DFT results

tetragonal CrTa$_2$CN$_2$ in #139 by r2SCAN => density of states N(E) averaged over approximately E$_F$ ± 0.2 eV 0.336 states/eV per atom, spin polarization ratio near the Fermi energy 11.57 %, maximum spin magnetic moment on a single atom 2.684 μ_B
tetragonal WNi$_8$ in #139, uniaxial strain ε = -1.2% along [100] by r2SCAN => density of states N(E) averaged over approximately E$_F$ ± 0.2 eV 1.180 states/eV per atom, E(ε) − E(0) 1.365 meV per atom, uniaxial normal stress (compression negative) -3.549 GPa
orthorhombic PbVS$_3$ in #36, spins antiparallel between neighbouring (001) planes by PBEsol => theoretical density 5.265 g/cm3, avg. NN distance r$_{NN}$ 2.350 Å
hexagonal LuFeSi in #189 by PBEsol => theoretical density 9.052 g/cm3, avg. NN distance r$_{NN}$ 2.571 Å, cell parameter a 6.447 Å, lattice parameter c 3.959 Å, shortest distance between iron and a neighbouring atom 2.440 Å